First-principles data

Calculations on an O atom (neighbours In at 2.11 Å (which has 5 O), In at 2.14 Å (5 O), In at 2.14 Å (5 O); 2.38 Å from the defect) at an O vacancy (charge +1; the missing O was bonded to 3 In and 1 Zn; nearest metals Zn at 1.8 Å, In at 2.1 Å, In at 2.2 Å, In at 2.8 Å and Zn at 3.0 Å) in amorphous multicomponent oxide with In, Ga and Zn cations in a mole ratio of 5:1:3 with HSE06 on r2SCAN geometries (remark: not checked against measurements; a learned potential made the glass; it may ionize in a larger cell; this form is never the stable one in HSE06) yield an isotropic ¹⁷O hyperfine coupling of -75.8 MHz, a principal ¹⁷O hyperfine value (smallest in size) of -68.7 MHz, a principal ¹⁷O hyperfine value (middle in size) of -69.6 MHz and a principal ¹⁷O hyperfine value (largest in size) of -89.3 MHz.
Calculations on an O atom (neighbours In at 2.06 Å (which has 5 O), In at 2.10 Å (4 O), In at 2.13 Å (6 O); 3.39 Å from the defect) at an O vacancy (charge +1; the missing O was bonded to 3 In and 1 Zn; nearest metals Zn at 1.9 Å, In at 2.1 Å, In at 2.4 Å, In at 2.7 Å and Zn at 3.6 Å) in amorphous In-Ga-Zn oxide (In:Ga:Zn = 1:1:2) with r2SCAN meta-GGA (remark: not checked against measurements; a learned potential made the glass; it may ionize in a larger cell; this form is never the stable one in HSE06) yield an isotropic ¹⁷O hyperfine coupling of -52.8 MHz, a principal ¹⁷O hyperfine value (smallest in size) of -42.5 MHz, a principal ¹⁷O hyperfine value (middle in size) of -42.8 MHz and a principal ¹⁷O hyperfine value (largest in size) of -73.1 MHz.
With r2SCAN meta-GGA, we obtain for an O atom (neighbours Zn at 1.94 Å (which has 4 O), Zn at 2.05 Å (4 O), Zn at 2.07 Å (4 O), In at 2.30 Å (5 O); 2.68 Å from the defect) at an O vacancy (charge +1; the missing O was bonded to 2 In and 2 Zn; nearest metals Zn at 1.8 Å, Zn at 2.3 Å, In at 2.4 Å, In at 2.6 Å and Zn at 2.8 Å) in amorphous indium-zinc oxide (1:3 In:Zn) (remark: not checked against measurements; a learned potential made the glass; it may ionize in a larger cell; this form is never the stable one in HSE06) an isotropic ¹⁷O hyperfine coupling of -70.5 MHz, a principal ¹⁷O hyperfine value (smallest in size) of -65.1 MHz, a principal ¹⁷O hyperfine value (middle in size) of -65.5 MHz and a principal ¹⁷O hyperfine value (largest in size) of -81.1 MHz.
Calculations on an O atom (neighbours Ga at 1.90 Å (which has 3 O), Zn at 1.97 Å (5 O), Ga at 2.02 Å (4 O), In at 2.19 Å (6 O); 3.03 Å from the defect) at an O vacancy (charge +1; the missing O was bonded to 2 In and 1 Ga; nearest metals Ga at 1.8 Å, In at 2.0 Å, In at 2.5 Å, Ga at 3.5 Å and In at 3.5 Å) in amorphous InGaZnO4 (cooled at 270 K/ps) with LAK on r2SCAN geometries (remark: not checked against measurements; a learned potential made the glass; this form is never the stable one in HSE06) yield an isotropic ¹⁷O hyperfine coupling of -49.8 MHz, a principal ¹⁷O hyperfine value (smallest in size) of -41.2 MHz, a principal ¹⁷O hyperfine value (middle in size) of -41.5 MHz and a principal ¹⁷O hyperfine value (largest in size) of -66.8 MHz.
With HSE06 on r2SCAN geometries, we obtain for an O atom (neighbours Zn at 1.90 Å (which has 4 O), Zn at 1.92 Å (4 O), Zn at 1.92 Å (3 O), Zn at 2.08 Å (3 O); 2.48 Å from the defect) with the most spin in its sphere at an O vacancy holding two H (charge +1; as two H on metals; the missing O was bonded to 4 Zn; nearest metals Zn at 1.8 Å, Zn at 2.1 Å, Zn at 2.5 Å, Zn at 2.8 Å and Ga at 3.4 Å) in amorphous multicomponent oxide with In, Ga and Zn cations in a mole ratio of 1:3:6 (remark: a learned potential made the glass; the structure isn't a minimum in HSE06; this form is never the stable one in HSE06) an isotropic ¹⁷O hyperfine coupling of -8.0 MHz, a principal ¹⁷O hyperfine value (smallest in size) of 40.0 MHz, a principal ¹⁷O hyperfine value (middle in size) of 40.0 MHz and a principal ¹⁷O hyperfine value (largest in size) of -105 MHz.
With HSE06 on r2SCAN geometries, we obtain for an O atom (neighbours Ga at 1.88 Å (which has 4 O), Ga at 1.93 Å (3 O), Zn at 2.10 Å (5 O), Zn at 2.19 Å (4 O); 2.89 Å from the defect) at an O vacancy holding one H (charge 0; as H on metal; the missing O was bonded to 2 Ga and 1 Zn; nearest metals Ga at 1.7 Å, Ga at 2.1 Å, Zn at 2.2 Å, Ga at 3.1 Å and Ga at 3.3 Å) in amorphous gallium-zinc oxide (2:1 Ga:Zn) (remark: not checked against measurements; a learned potential made the glass; it may ionize in a larger cell; this form is never the stable one in HSE06) an isotropic ¹⁷O hyperfine coupling of -86.0 MHz, a principal ¹⁷O hyperfine value (smallest in size) of -74.0 MHz, a principal ¹⁷O hyperfine value (middle in size) of -75.0 MHz and a principal ¹⁷O hyperfine value (largest in size) of -108 MHz.
With r2SCAN meta-GGA, we obtain for an O atom (neighbours In at 2.11 Å (which has 5 O), In at 2.19 Å (6 O), In at 2.31 Å (6 O), In at 2.37 Å (4 O); 3.1 Å from the defect) at an O vacancy (charge +1; the missing O was bonded to 4 In; nearest metals In at 2.0 Å, In at 2.3 Å, In at 2.4 Å, In at 2.8 Å and In at 4.0 Å) in amorphous In2O3 (remark: not checked against measurements; a learned potential made the glass; it may ionize in a larger cell; this form is never the stable one in HSE06) an isotropic ¹⁷O hyperfine coupling of -69.0 MHz, a principal ¹⁷O hyperfine value (smallest in size) of -53.0 MHz, a principal ¹⁷O hyperfine value (middle in size) of -54.0 MHz and a principal ¹⁷O hyperfine value (largest in size) of -99.0 MHz.
With r2SCAN meta-GGA, we obtain for an O atom (neighbours Ga at 1.87 Å (which has 3 O), Ga at 1.94 Å (4 O), In at 2.04 Å (4 O); 2.58 Å from the defect) at an O vacancy (charge +1; the missing O was bonded to 1 In and 2 Ga; nearest metals Ga at 1.8 Å, Ga at 1.9 Å, In at 2.3 Å, In at 3.5 Å and Ga at 3.6 Å) in amorphous indium-gallium oxide (1:1 In:Ga) (remark: not checked against measurements; a learned potential made the glass; this form is never the stable one in HSE06) an isotropic ¹⁷O hyperfine coupling of -56.2 MHz, a principal ¹⁷O hyperfine value (smallest in size) of -44.4 MHz, a principal ¹⁷O hyperfine value (middle in size) of -44.7 MHz and a principal ¹⁷O hyperfine value (largest in size) of -79.6 MHz.
Calculations on an O atom (neighbours In at 2.15 Å (which has 6 O), In at 2.18 Å (5 O), In at 2.20 Å (4 O), In at 2.56 Å (6 O); 3.33 Å from the defect) at an O vacancy (charge +1; the missing O was bonded to 3 In; nearest metals In at 2.1 Å, In at 2.5 Å, In at 2.6 Å, In at 3.1 Å and In at 3.3 Å) in amorphous indium-zinc oxide (5:1 In:Zn) with r2SCAN meta-GGA (remark: not checked against measurements; a learned potential made the glass; it may ionize in a larger cell; this form is never the stable one in HSE06) yield an isotropic ¹⁷O hyperfine coupling of -74.0 MHz, a principal ¹⁷O hyperfine value (smallest in size) of -64.0 MHz, a principal ¹⁷O hyperfine value (middle in size) of -65.0 MHz and a principal ¹⁷O hyperfine value (largest in size) of -93.0 MHz.
Calculations on an O atom (neighbours Ga at 1.90 Å (which has 5 O), Ga at 1.96 Å (5 O), Zn at 2.03 Å (4 O), Zn at 2.12 Å (5 O); 2.67 Å from the defect) at interstitial H (charge 0; as H on metal; nearest metals Zn at 1.6 Å, Ga at 2.5 Å, Zn at 2.8 Å, Ga at 3.0 Å and In at 3.2 Å) in amorphous multicomponent oxide with In, Ga and Zn cations in a mole ratio of 1:3:2 with LAK on r2SCAN geometries (remark: a learned potential made the glass; the structure isn't a minimum in HSE06; this form is never the stable one in HSE06) yield an isotropic ¹⁷O hyperfine coupling of -35.6 MHz, a principal ¹⁷O hyperfine value (smallest in size) of -19.5 MHz, a principal ¹⁷O hyperfine value (middle in size) of -19.7 MHz and a principal ¹⁷O hyperfine value (largest in size) of -67.5 MHz.
Calculations on an O atom (neighbours Ga at 1.93 Å (which has 4 O), Ga at 1.96 Å (3 O), Zn at 2.20 Å (5 O), In at 2.29 Å (6 O); 2.67 Å from the defect) at an O vacancy (charge +1; the missing O was bonded to 1 In, 1 Ga and 1 Zn; nearest metals Ga at 1.9 Å, Zn at 2.0 Å, In at 2.9 Å, Ga at 3.1 Å and Ga at 3.2 Å) in amorphous multicomponent oxide with In, Ga and Zn cations in a mole ratio of 1:2:1 with LAK on r2SCAN geometries (remark: not checked against measurements; a learned potential made the glass; this form is never the stable one in HSE06) yield an isotropic ¹⁷O hyperfine coupling of -53.2 MHz, a principal ¹⁷O hyperfine value (smallest in size) of -40.7 MHz, a principal ¹⁷O hyperfine value (middle in size) of -40.9 MHz and a principal ¹⁷O hyperfine value (largest in size) of -78.1 MHz.
With LAK on r2SCAN geometries, we obtain for an O atom (neighbours Zn at 1.98 Å (which has 4 O), Zn at 2.02 Å (4 O), Zn at 2.13 Å (4 O), In at 2.15 Å (6 O); 2.47 Å from the defect) at interstitial H (charge 0; as H on metal; nearest metals Zn at 1.7 Å, In at 2.1 Å, Zn at 2.4 Å, Zn at 2.9 Å and In at 3.0 Å) in amorphous indium-zinc oxide (1:1 In:Zn) (remark: a learned potential made the glass; the structure isn't a minimum in HSE06; this form is never the stable one in HSE06) an isotropic ¹⁷O hyperfine coupling of -31.1 MHz, a principal ¹⁷O hyperfine value (smallest in size) of -11.8 MHz, a principal ¹⁷O hyperfine value (middle in size) of -12.1 MHz and a principal ¹⁷O hyperfine value (largest in size) of -69.4 MHz.